Calculated properties

Crystal & Symmetry & Method & Formation enthalpy [eV/atom] \\
\hline
Nb2O2IBr3 & P1 & r2SCAN+D4 & -1.71 \\
Mg3NSi & Pm-3m, cubic & r2SCAN+rVV10 & -0.45 \\
KPd3Si2 & P6/mmm, hexagonal & DFT-r2SCAN & -0.51 \\
half-Heusler NiSbV & - & DFT-r2SCAN & -0.22 \\
As2Pd & P-1, triclinic & r2SCAN+rVV10 & -0.24 \\
LiMgBO3 & P63/m & DFT-r2SCAN & -2.70 \\
CCsNO & P4mm, tetragonal & DFT-r2SCAN & -1.07 \\
SrBiO2I & I4mm & DFT-r2SCAN & -1.97 \\